crystal & symmetry & method & vacuum work function [eV] \\
\hline
orthorhombic HfTi$_{2}$N$_{2}$(103) slab & Immm & r2SCAN+rVV10 & 3.3 \\